Within HSE06, monoclinic Cl6Na2Zr is found to have a calculated lowest direct bandgap of 4.95 eV. Y2NiIr6 intermetallic [R-3m] was studied in r2SCAN, where its atomic volume equals 16.9 Å³/atom.